orthorhombic ZnFeF4 (zinc iron fluoride) (space group Cmmm), (0 1 0) surface, F-terminated, with ZnFeF2 beneath, from the bulk band edges / r2SCAN+U / electron affinity χ 3.52 eV
CrVO4-type InPO4 (space group Cmcm), point defect C_O, Wyck. 8f, x/a = 0, y/b = 0.25, z/c = 0.06 / HSE06 / (2+/1+) thermodynamic transition level above the valence band edge 1.71 eV / (2+/1+) thermodynamic transition level below the conduction band edge 2.75 eV / (1−/2−) thermodynamic transition level above the valence band edge 4.00 eV / (1−/2−) thermodynamic transition level below the conduction band edge 0.47 eV
monoclinic La4N2Se3 (space group C2/c), point defect Zr_La, Wyck. 8f, x/a = 0.16, y/b = 0.42, z/c = 0.57 / HSE06 (remark: further charges may be stable) / (1+/0) thermodynamic transition level above the valence band edge 2.35 eV / (1+/0) thermodynamic transition level below the conduction band edge 0.04 eV
K3LiP2O7 (space group C2221), (110) surface, ending in O over Li and O, from the bulk band edges / r²SCAN / electron affinity χ 0.27 eV
R-Nb2O5, point defect F_O, 4i position, fractional coordinates 0.15, 0, 0.51 / HSE06 (remark: further charges may be stable) / luminescence band width at 300 K for capture of a hole by the defect with charge 0 0.48 eV
orthoferrite TmFeO3(0 0 1) slab, terminated by 2 O, with O beneath / r2SCAN+U / surface energy γ 1.60 J m-2
Mg0.625Cr0.375S (space group Fm-3m), disordered solid solution / r²SCAN / ΔE_mix 43.1 meV/atom / Ω (regular solution model) 0.368 eV per shared site / calculated density 3.22 g/cm3 / excess volume relative to Vegard's law 1.1 %
hexagonal VSi2(0001) slab, VSi2-terminated, with VSi2 beneath / r²SCAN / WF 4.04 eV [measured: VSi2 (P6222): work function 3.2 eV (298 K)]
monoclinic Ag2CdSiTe2Se2(1 0 0) slab (space group C2), terminated by half a plane of Ag, with Te beneath / r2SCAN+rVV10 / direction-averaged surface stress (tensile positive) 0.2 N/m
rhombohedral Ba2IrSi (barium iridium silicide) (space group R3m) / r2SCAN+rVV10 / monolayer strain on release from the crystal 1.2 % / center-to-center distance between adjacent layers in the bulk 9.00 Å / nearest atom-pair distance across the interlayer gap 5.09 Å
periclase (MgO), Ga_Mg-B_Mg pair / PBE0 / (2+/0) thermodynamic transition level above the valence band edge 5.48 eV
triclinic ordered Hf0.5Zr0.5O2 (space group P-1), point defect Vac_Zr / r2SCAN with HSE06 band edges / unpaired electron number in the q = +4 state 0.00 / unpaired electron number in the q = +3 state 1 / unpaired electron number in the q = +1 state 1 / unpaired electron number in the q = 0 state 0.00 / unpaired electron number in the q = -1 state 1 / unpaired electron number in the q = -3 state 1
orthorhombic TlHgAsS3(1 1 1) slab (space group Cmce), terminated by S (out of TlS), with Hg, S, As (out of AsS), S (out of AsS), As (out of AsS), S, Hg, S (out of AsS), Tl, Tl (out of TlS) and S beneath / r2SCAN+rVV10 / direction-averaged surface stress (tensile positive) 0.1 N/m
orthorhombic Sr(N3)2(0 0 1) slab (space group Fddd), terminated by half a plane of N, with Sr beneath, from the bulk band edges / r²SCAN / E_vac − E_VBM 7.62 eV
SrCuTeF (space group P4/nmm), Te vacancy, in the growth that favours it most / r2SCAN with HSE06 band edges (remark: further charges may be stable) / defect formation energy E^f for a mid-gap Fermi level 2.45 eV
cubic Fe11Si5 (iron silicide) (space group Pm-3m), (1 1 0) surface, Fe6Si2-terminated, with Fe5Si3 beneath and, on the other side, Fe5Si3-terminated, with Fe6Si2 beneath / r²SCAN / averaged surface energy E_surf 1.93 J m-2 / mean tensile surface stress averaged over in-plane directions 0.0 N/m